Computed values

Formula & Symmetry & Functional & Remark & Formation energy per atom [eV per atom] \\
\hline
In$_{2}$Al$_{4}$AsSb$_{5}$ & #156 & r²SCAN & - & -0.27 \\
calcium zinc oxide (CaZn$_{2}$O$_{3}$) & #157 & GGA-PBEsol & - & -1.90 \\
Zr-Ta-Ga-Al compound ZrTaGa$_{4}$Al$_{6}$ & #121 & r²SCAN & - & -0.19 \\
tin niobium telluride (Sn$_{2}$NbTe$_{2}$) & #139 & vdW-DF2 & - & 0.22 \\
chalcopyrite CdSiSb$_{2}$ & - & GGA-PBEsol & - & 0.09 \\
HfGeAs & #129 & GGA-PBEsol & - & -0.73 \\
vanadium palladium antimonide (V$_{6}$PdSb) & #200 & DFT-LDA & doubtful: it includes the strain energy of another functional's geometry & -0.12 \\
cesium potassium sulfide (CsKS) & #216 & HSE & - & -1.07 \\
Zr-Co-Al compound ZrCoAl$_{5}$ & #123 & AM05 & - & -0.49 \\
BeHgCd2S4 & R3m & DFT-LDA & - & -0.59 \\
zirconium rhodium gallium germanide (Zr$_{3}$RhGa$_{3}$Ge$_{2}$) & #189 & HSE & doubtful: it includes the strain energy of another functional's geometry & -0.75 \\
Sn3SeS & Cmcm & PET-OMat-S (machine-learned potential) & - & -0.19 \\
La-Ni-Zn compound LaNiZn$_{4}$ & #187 & HSE & doubtful: it includes the strain energy of another functional's geometry & -0.34 \\
Ti2Ru6B & Fm-3m & SevenNet-0 (machine-learned potential) & - & -0.35 \\
ordered MgAs$_{0.5}$P$_{1.5}$ & #5 & r²SCAN & - & -0.45 \\
zinc germanide (Zn$_{3}$Ge) & #221 & WC & - & 0.13 \\